Computed values

[r²SCAN+rVV10] Sn8TiCd8Cu15Te16S16 [P1, no. 1]: shear modulus = 20 GPa, Young's modulus = 54 GPa
[r²SCAN+rVV10] LuCrB4 [Pbam]: shear modulus = 221 GPa, Young's modulus = 495 GPa